Computed values

Crystal & Symmetry & Case & Theory & Result \\
\hline
W2MoC3Si3 & I4mm, No. 107 & - & MS2 & average DOS within approximately ±0.2 eV of the Fermi level 0.379 states/eV per atom \\
InGaS2 & - & nanosheet, biaxial in-plane strain ε = +3% & r²SCAN & calculated lowest direct band-gap energy E_dir 1.858 eV \\